Computed values

| formula | system | functional | remark | In 3d5/2 binding energy (referenced to the vacuum level of the adsorbate-free surface, calibrated to one measured line) [eV] |
|---|---|---|---|---|
| bare (111) slab of bixbyite-phase In2O3 | surface In atom (bonded to 5 O, and to O of the adsorbate; 0.9 Å below the adsorbate-free surface's top heavy atom) beside intact adsorbed iPrOH, at a coverage of 0.56/nm² | r2SCAN ΔSCF on r2SCAN+rVV10 geometries | its calibration, in a metal, may not carry over | 449.31 |